First-principles data

We ran DFT (r2SCAN) on a Zn atom (bonded to 4 O at 1.93 to 2.06 Å) in non-crystalline InGaZnO4 (defect-free, quenched sample 8) (remark: such values missed their lab check; a learned potential made the glass; the sign means little, as η is near 1) and found that its ⁶⁷Zn NQCC (C_Q) is 25.9 MHz and its EFG tensor asymmetry is 0.92.
When the reaction CHO2* + H2O → HCOOH + OH* at a full inhibitor layer of HCOOH (bound by HCOOH + OH* → CHO2* + H2O; 4.1 per nm²) on OH-terminated amorphous SiO2 (4.1 OH nm⁻²) (1.45 nm² cell) is calculated with r2SCAN+rVV10 (remark: one patch of a glass that a learned potential made; the reference surface relaxed to a lower form; the slab has a lower form), the newly formed O-Si bond length in the product is 1.59 Å.
We ran HSEsol on a substitutional Ag impurity at the Ga site in gallium nitride (in its lowest form at each charge) (remark: not checked against measurements) and found that its relaxation volume of the defect with charge 0 is 6.8 Å^3, its biaxial strain coefficient of the formation energy, (001) plane, tensile strain positive, charge state q = 0 is -147 meV/%, its lowest slope of formation energy vs. tensile strain among defect orientations, uniaxial stress along [100], charge 0 is -63 meV/% and its maximum ∂E_form/∂ε over orientations, uniaxial tension along [100] with lateral relaxation, charge state 0 is -22 meV/%.
When interstitial-site O at the 22° asymmetric boundary joining (10 -9 -1 7) and (5 -11 6 7) grain surfaces in Ru (hcp) (site ranked 3 of 136 from the most stable by a learned potential, 0.84 solute atoms per nm²) is calculated with r2SCAN + Landauer transport (remark: this method missed its lab check on pure metals' clean boundaries; the solute changed the boundary's structure), the ΔRA relative to the clean boundary is -0.021 fΩ m², the AR is 0.641 fΩ m², the average reflection probability R for electrons incident from the (10 -9 -1 7) grain is 49.9 %, the average reflection probability R for electrons incident from the (5 -11 6 7) grain is 51.1 % and the Landauer G/A is 0.7872 ×10¹⁵ S/m².
We ran PBE0-D3(BJ) on gaseous [InMe]2 and found that its coordination bond length In-C, central atom to ligand is 2.208 Å, its intrinsic atomic orbital charge on the central In is 0.35 e, its Bader partial charge on the In centre is 0.45 e and its central atom–central atom distance is 3.000 Å.
When a surface Hf atom (bonded to 4 F and 4 O; 2.3 Å below the adsorbate-free surface's top heavy atom) beside intact adsorbed MoO2Cl2 on fluorinated m-HfO2(-111) at a coverage of 18.3 F atoms nm⁻² (coverage 0.76 per nm²) is calculated with PBEsol ΔSCF on r2SCAN+rVV10 geometries (remark: its lab check passed, but had no case like this; the surface is metastable, as it has a lower form; a bond of the surface opens; less sure for a transition metal in a compound), the Hf 4f7/2 chemical shift referenced to the substrate's own Hf 4f7/2 line is 1.03 eV.
When SiMe3F adsorbed on β-Si3N4(0001) with 6.0 NH2 and 6.0 NH per nm² (coverage 0.67 per nm², intact) is calculated with ωB97M-V//r2SCAN+rVV10 (remark: not checked against measurements), the energy of adsorption, negative when adsorption is favorable is -0.46 eV.
We ran ωB97M-V//ωB97X-D3(BJ) on the gas-phase ligand exchange Ir(CH2CHCH2)(CO)3 + SiH2Cl2 → IrCl(CO)3 + SiH2ClCH2CHCH2 and found that its κ_Eck at 100 °C for the highest-lying TS is 1, its κ_Eck at 200 °C for the highest-lying TS is 1, its κ_Eck at 300 °C for the highest-lying TS is 1 and its κ_Eck at 400 °C for the highest-lying TS is 1.
When the band of the antisymmetric Al-F stretch of F bonded to two Al (mixed with the motion of the slab's own bonds; skeletal bend at Al bonded to three F and three O; the lower in wavenumber of 2 such; 8 modes per cell) on fluorinated α-Al2O3(0001), with 15.3 bridging F per nm² (1.4 nm² cell) is calculated with r2SCAN+rVV10, the d_avg of the bonds involved in the stretching mode is 1.817 Å and the Cartesian IFC between the bonded atoms in the bond direction is 8.4 eV/Å².
When the reaction Mo(PhEt)2 → C16H19Mo* + H* (by C-H scission; Mo(PhEt)2 = bis(ethylbenzene)molybdenum) at a full inhibitor layer of ethanol (bound by EtOH → C2H5O* + ½ H2; 5.9 per nm²) on bare Mo(110) (1.54 nm² cell) is calculated with rev-vdW-DF2//r2SCAN+rVV10 (remark: not checked against measurements), the ΔE_rxn (separated reactants → adsorbed products) is -0.09 eV.
When an isolated pair of neutral Ar and Re atoms (lowest electronic state found) is calculated with scalar-relativistic r2SCAN, the energy of the HOMO with the atoms 0.7 Å apart is -5.90 eV, the energy of the HOMO with the atoms 0.8 Å apart is -5.13 eV, the energy of the HOMO with the atoms 0.9 Å apart is -4.57 eV, the energy of the HOMO with the atoms 1 Å apart is -5.23 eV, the energy of the HOMO with the atoms 1.1 Å apart is -4.54 eV and the energy of the HOMO with the atoms 1.2 Å apart is -4.38 eV.
We ran ωB97M-V//ωB97X-D3(BJ) on the gas-phase DEA reaction MgCl(OH) + e⁻ → Mg(OH)⁻ + Cl (remark: not checked against measurements) and found that its minimum energy thermochemically required for the reaction at 0 K is 3.68 eV.